First-principles data

[PET-MAD-S 1.6 (machine-learned potential)] C4HfNbTa2 (I4/mmm, tetragonal), +1.5% (110) biaxial strain: energy relative to the unstrained cell = 7.899 meV/atom, mean in-plane stress, positive in tension = 7.260 GPa
[SevenNet-0 (machine-learned potential)] H2Pd2Th (P6/mmm, hexagonal) (remark: doubtful: it relaxed to a cell whose proportions differ from the given one's by over 8%): lowest optical phonon at the zone centre (negative if imaginary) = -45.31 cm⁻¹
[DFT-PBE] LaNaO6Ru2 (Amm2, orthorhombic): calculated band gap = 0.0 eV
[PBE+D3(BJ)] GaSe (gallium selenide), ultrathin sheet: electron affinity = 3.8 eV
[DFT-r2SCAN] CaF3Tl (Pm-3m, cubic), with the lattice vectors of CsCaF3: shear modulus (Hill average) = 23.99 GPa, Young's modulus (Hill average) = 61.21 GPa, elastic constant C11 = 98.30 GPa, elastic constant C12 = 19.14 GPa, elastic constant C44 = 16.95 GPa
[DFT-PBEsol] C2HfSi (P63mc, hexagonal): calculated band gap = 1.0 eV
[DFT-r2SCAN] ordered ZnSe0.5Te0.5 (P3m1, trigonal), uniaxially strained by -2.4% along [0001]: mean transverse strain = 0.566 %
[SevenNet-0 (machine-learned potential)] ordered Si0.5Ge0.5 (Cm, monoclinic), uniaxially strained by -0.8% along [010]: energy relative to the unstrained cell = 0.389 meV/atom, uniaxial stress, positive in tension = -0.703 GPa